Computed values

Pd₆PbSb (C2/m, No. 12), C2/m atomic arrangement by MACE-MPA-0 (machine-learned potential) => polycrystalline shear modulus in the Voigt-Reuss-Hill approximation 39.73 GPa, Young's modulus E in the Hill approximation 108.7 GPa, frequency of the highest optical mode at Γ in the computed cell 170.6 1/cm, ΔE vs. P4/mmm order -1.773 meV per atom, ν (Hill average) 0.368, vL (polycrystal) 4.041 km s⁻¹
LaY2RhPd2Ge3 (Amm2) by MACE-MPA-0 (machine-learned potential) => polycrystalline shear modulus in the Voigt-Reuss-Hill approximation 35.13 GPa, Young's modulus E in the Hill approximation 92.89 GPa, ν (Hill average) 0.322, vL (polycrystal) 4.184 km s⁻¹, vt (polycrystal) 2.143 km s⁻¹, Debye temperature derived from elastic moduli 261.1 K
V₂Nb₂CN (P3m1, No. 156) by MACE-MPA-0 (machine-learned potential) => polycrystalline shear modulus in the Voigt-Reuss-Hill approximation 87.81 GPa, Young's modulus E in the Hill approximation 235.8 GPa, elastic tensor component C11 387.0 GPa, elastic tensor component C12 170.3 GPa, elastic tensor component C13 175.9 GPa, elastic tensor component C33 433.5 GPa
ZrCuGe (P4/nmm, No. 129) by MACE-MPA-0 (machine-learned potential) => polycrystalline shear modulus in the Voigt-Reuss-Hill approximation 62.59 GPa, Young's modulus E in the Hill approximation 158.9 GPa, elastic tensor component C11 192.5 GPa, elastic tensor component C12 84.03 GPa, elastic tensor component C13 84.03 GPa, elastic tensor component C33 152.1 GPa
BiI₂ (C2/m, No. 12) by PBEsol+D3 => polycrystalline shear modulus in the Voigt-Reuss-Hill approximation 11.86 GPa, Young's modulus E in the Hill approximation 30.78 GPa, ν (Hill average) 0.298
Al (R-3m) by PET-OMAD-S (machine-learned potential) => polycrystalline shear modulus in the Voigt-Reuss-Hill approximation 32.19 GPa, Young's modulus E in the Hill approximation 84.95 GPa, elastic tensor component C11 131.7 GPa, elastic tensor component C12 55.52 GPa, elastic tensor component C13 49.92 GPa, elastic tensor component C33 132.3 GPa; vs experimental value: Al (Fm-3m): shear modulus = 25 GPa, Young's modulus = 70 GPa (bulk)
RbLi₂LaCl₆ (R3̄, No. 148) by SevenNet-l3i5 (machine-learned potential) => polycrystalline shear modulus in the Voigt-Reuss-Hill approximation 5.77 GPa, Young's modulus E in the Hill approximation 15.12 GPa, elastic tensor component C11 25.91 GPa, elastic tensor component C12 10.84 GPa, elastic tensor component C13 7.52 GPa, elastic tensor component C33 17.98 GPa
TiW₃Co₈ (P3m1, No. 156) by PET-OMat-S (machine-learned potential) => polycrystalline shear modulus in the Voigt-Reuss-Hill approximation 101.7 GPa, Young's modulus E in the Hill approximation 263.8 GPa, elastic tensor component C11 389.7 GPa, elastic tensor component C12 139.2 GPa, elastic tensor component C13 135.2 GPa, elastic tensor component C33 359.4 GPa